Computed values

La4NiPtSb4 (P21/m), no spin | DFT (r2SCAN) | mass density: 7.49 g/cm³ | cohesive energy per atom: 4.93 eV/atom | total DOS at the Fermi energy: 0.147 per eV per atom
UO2Cl2 (uranyl dichloride) (I4/mmm, No. 139) | r2SCAN+rVV10 | mass density: 4.68 g/cm³ | cohesive energy per atom: 5.42 eV/atom [measured: UO2Cl2 (Pnma): density = 5.43 g/cm³]
Cs2TlCl5 (P4/mmm, No. 123) | DFT (r2SCAN) | mass density: 3.63 g/cm³ | energy relative to competing phases: 14 meV/atom | cohesive energy per atom: 2.90 eV/atom
AgHg2GaF6 (P-1) | DFT (r2SCAN) | mass density: 7.88 g/cm³ | energy relative to competing phases: 10 meV/atom | cohesive energy per atom: 3.13 eV/atom
chalcostibite copper antimony disulphide (Pnma, No. 62) | r2SCAN+rVV10 | mass density: 5.04 g/cm³ | energy relative to competing phases: 2 meV/atom | cohesive energy per atom: 3.60 eV/atom [measured: density = 4.95 g/cm³ (chalcostibite, natural mineral)]
LuAuAl (P-62m, No. 189) | DFT (PBEsol) | mass density: 11.35 g/cm³ | total DOS at the Fermi energy: 0.53 per eV per atom
PrMn2Sb3O12 (P2, No. 3) | DFT (r2SCAN) | mass density: 5.83 g/cm³ | energy relative to competing phases: 41 meV/atom
KPt2Zn (R-3m, No. 166) | r2SCAN+rVV10 | mass density: 8.26 g/cm³ | cohesive energy per atom: 3.94 eV/atom | total DOS at the Fermi energy: 0.631 per eV per atom
SrCaNb2O6 (Pmn21, No. 31) | DFT (r2SCAN) | mass density: 5.36 g/cm³ | energy relative to competing phases: 57 meV/atom | cohesive energy per atom: 6.44 eV/atom | total DOS at the Fermi energy: 0.31 per eV per atom
Cr2O3F (P21) | r2SCAN+U | mass density: 4.76 g/cm³ | energy relative to competing phases: 9 meV/atom | total DOS at the Fermi energy: 0.15 per eV per atom
LiV2F7 (P-1, No. 2) | r2SCAN+rVV10 | mass density: 3.82 g/cm³ | energy relative to competing phases: 61 meV/atom | cohesive energy per atom: 5.00 eV/atom
LiZnSbO4 (C2/m, No. 12) | DFT (r2SCAN) | mass density: 5.78 g/cm³ | energy relative to competing phases: 57 meV/atom | cohesive energy per atom: 4.16 eV/atom
KNdTe2 (R-3m, No. 166) | DFT (PBE) | mass density: 4.77 g/cm³ | energy relative to competing phases: -117 meV/atom
EuMg2 (P63/mmc) | DFT (PBE) | mass density: 3.82 g/cm³ | energy relative to competing phases: -28 meV/atom | cohesive energy per atom: 1.77 eV/atom | total DOS at the Fermi energy: 0.86 per eV per atom
RbCa2H5 (I4/mcm, No. 140) | DFT (r2SCAN) | mass density: 2.09 g/cm³ | cohesive energy per atom: 2.60 eV/atom
YS2 (yttrium disulfide) (P21/c, No. 14) | DFT (r2SCAN) | mass density: 4.19 g/cm³ | energy relative to competing phases: 17 meV/atom | cohesive energy per atom: 5.33 eV/atom [measured: YS2 (phase not stated): density = 4.35 g/cm³ (x-ray)]
Ba4Nb2O9 (P-3m1, No. 164) | DFT (r2SCAN) | mass density: 5.74 g/cm³ | cohesive energy per atom: 6.22 eV/atom
Ba2LaN2 (P-3m1) | vdW-DF-cx | mass density: 5.57 g/cm³ | energy relative to competing phases: 6 meV/atom | total DOS at the Fermi energy: 0.43 per eV per atom
Cu2GeTeI2 (P3m1, No. 156) | r2SCAN+rVV10 | mass density: 5.76 g/cm³ | energy relative to competing phases: 85 meV/atom | cohesive energy per atom: 3.06 eV/atom
Cs2PbFe(CN)6 (Fm-3m, No. 225) | r2SCAN+rVV10 | mass density: 3.23 g/cm³ | cohesive energy per atom: 5.40 eV/atom
Bi2GeTe4 (R-3m) | DFT (PBEsol) | mass density: 7.58 g/cm³ [measured: density = 7.512 g/cm³ (trigonal, X-ray density)]
sulvanite-type copper tantalum sulfide | DFT (r2SCAN) | mass density: 5.01 g/cm³ | energy relative to competing phases: -64 meV/atom | cohesive energy per atom: 4.65 eV/atom
Li3ScF6 (C2, No. 5) | DFT (r2SCAN) | mass density: 2.68 g/cm³ | energy relative to competing phases: 61 meV/atom | cohesive energy per atom: 4.95 eV/atom
KMgFe4As4 (P4/mmm) | DFT (r2SCAN) | mass density: 5.11 g/cm³ | cohesive energy per atom: 3.50 eV/atom | total DOS at the Fermi energy: 0.19 per eV per atom